Computed values

ordered Mg0.5Zn0.5La2 (space group P4/mmm), neutral Mg-site vacancy, calculated in a cell of 24 atoms by DFT (LDA) -> density of states within about 0.4 eV of the Fermi energy 1.266 states/eV per atom
C54 titanium disilicide (space group Fddd), Cr at the Si position, 1/24 substitution by HSE03 -> density of states within about 0.4 eV of the Fermi energy 0.339 states/eV per atom
Nb3TaHf2C6 (space group P-3m1), neutral Ta antisite on the Hf site, calculated in a cell of 36 atoms by AM05 -> density of states within about 0.4 eV of the Fermi energy 0.318 states/eV per atom
YSr4Se5 (space group I4/m) by DFT-r2SCAN -> density of states within about 0.4 eV of the Fermi energy 0.266 states/eV per atom
U2AsN2 (space group P-3m1), Si substituting for As, 25% Si by AM05 -> density of states within about 0.4 eV of the Fermi energy 1.698 states/eV per atom, near-E_F spin polarization 47.22 %, M_tot per cell 8.963 Bohr magnetons, highest spin magnetic moment among all atomic sites 1.194 Bohr magnetons
Ni2HfSi2 (space group I4/mmm) by r2SCAN+SOC -> density of states within about 0.4 eV of the Fermi energy 0.527 states/eV per atom
Ni4TiMg (space group F-43m), neutral Ni antisite on the Ti site, calculated in a cell of 24 atoms by DFT-PBEsol -> density of states within about 0.4 eV of the Fermi energy 1.014 states/eV per atom
VMoNb2S8 (space group P-6m2), Br at the S position (site 2 of 4), 1/24 substitution by HSE06+D3(BJ) -> density of states within about 0.4 eV of the Fermi energy 0.224 states/eV per atom, near-E_F spin polarization -35.97 %, M_tot per cell 7.801 Bohr magnetons, highest spin magnetic moment among all atomic sites 1.076 Bohr magnetons
Nb2Ta4C3 (space group P31m), neutral Nb-site vacancy, calculated in a cell of 27 atoms by DFT-PBEsol -> density of states within about 0.4 eV of the Fermi energy 0.447 states/eV per atom
Bi3Sr2 (space group Pnna), neutral Sr-site vacancy (site 2 of 2), calculated in a cell of 40 atoms by DFT-r2SCAN (remark: doubtful) -> density of states within about 0.4 eV of the Fermi energy 0.333 states/eV per atom
Al2Cu2PtIrTi2 (space group P-4m2), Si at the Al position, 1/8 substitution by DFT-PBEsol -> density of states within about 0.4 eV of the Fermi energy 0.499 states/eV per atom
TiRuGe (space group Pnma) by HISS -> density of states within about 0.4 eV of the Fermi energy 0.103 states/eV per atom
NiRu3Co4 (space group P-4m2) by DFT-r2SCAN -> density of states within about 0.4 eV of the Fermi energy 1.049 states/eV per atom, near-E_F spin polarization -20.22 %, highest spin magnetic moment among all atomic sites 1.970 Bohr magnetons
Co6Ir5NiW4 (space group P1), pair in the close arrangement by DFT-PBEsol -> density of states within about 0.4 eV of the Fermi energy 0.760 states/eV per atom, near-E_F spin polarization -2.10 %, M_tot per cell 3.83 Bohr magnetons, highest spin magnetic moment among all atomic sites 0.683 Bohr magnetons
Bi2ZrHf3As2 (space group P3m1), Pb at the As position (next to 6 Hf), 1/8 substitution by DFT-PBEsol -> density of states within about 0.4 eV of the Fermi energy 0.363 states/eV per atom
Al10WNb (space group P312), Hg at the Al position (site 2 of 5), 1/40 substitution by DFT-r2SCAN -> density of states within about 0.4 eV of the Fermi energy 0.370 states/eV per atom
NiCo2S4 (space group Fd-3m), neutral S-on-Ni antisite, 28-atom cell by DFT (LDA) -> density of states within about 0.4 eV of the Fermi energy 0.605 states/eV per atom
Ir6HfSi4 (space group P-6m2), neutral Hf antisite on the Ir site (12-fold site), calculated in a cell of 33 atoms by HSEsol -> density of states within about 0.4 eV of the Fermi energy 0.307 states/eV per atom
Y4AsSe3 (space group Cmmm), S substituting for Se (site 1 of 2), 1 in 12 by DFT-r2SCAN -> density of states within about 0.4 eV of the Fermi energy 0.401 states/eV per atom
W5Si3 (space group C2/c), Cd substituting for W (6-fold site), 1 in 20 by r2SCAN+SOC -> density of states within about 0.4 eV of the Fermi energy 0.535 states/eV per atom
Ga2In6Sr (space group P4/mmm), neutral In antisite on the Sr site, calculated in a cell of 36 atoms by r2SCAN+D3(BJ) -> density of states within about 0.4 eV of the Fermi energy 0.423 states/eV per atom
Hf5ScN5 (space group P-1), S at the N position (site 1 of 3), 1/15 substitution by DFT-r2SCAN -> density of states within about 0.4 eV of the Fermi energy 0.320 states/eV per atom
Ni4Cu3Al7 (space group Amm2), Ge substituting for Al (site 2 of 7), 14.3% Ge by HISS -> density of states within about 0.4 eV of the Fermi energy 0.179 states/eV per atom
Al2NiIr2Zr3Mg (space group Amm2) by optB88-vdW -> density of states within about 0.4 eV of the Fermi energy 0.633 states/eV per atom